First-principles data

| crystal | symmetry | system | functional | remark | electron affinity χ [eV] |
|---|---|---|---|---|---|
| B4N3P | R-3m | sheet, 5 layers | PBE+D3(BJ) | doubtful | 3.28 |